Calculated properties

Sc4BiSe3 (Pmmm) (+2.4% [010] uniaxial strain) was studied in PET-OMat-S (machine-learned potential), where its atomic volume equals 22.8 A^3/atom.
Within DFT-HSE06, Ti3Ru3Si2Ge (P-6) is found to have a D(E) averaged from about 0.2 eV below to about 0.2 eV above E_F of 0.380 states/eV per atom.
CsKCuBrCl6 (P42/mmc) was studied in DFT-PBEsol, where its reciprocal of the direction-averaged inverse hole effective mass equals 0.414 m₀ and its energy difference ΔE with respect to the I-4m2 ordered configuration equals -0.277 meV/atom.
Within r2SCAN+D3(BJ), C3Te2 (Cmce) (at 2 GPa) is found to have an atomic volume of 21.5 A^3/atom.